hexagonal Fe$_3$Sc$_2$Si (space group No. 194)
functional: r2SCAN+DMFT at 600 K with a fixed double counting, paramagnetic
band gap of the paramagnetic state from DMFT: 0.0 eV
largest instantaneous local magnetic moment along one axis from DMFT: 1.99 μB
DMFT persistent local moment: 1.01 μB

monoclinic Cd$_3$TeS$_2$ (space group No. 9)
functional: r2SCAN+rVV10
modulus of rigidity: 15 GPa
Young's modulus E: 42 GPa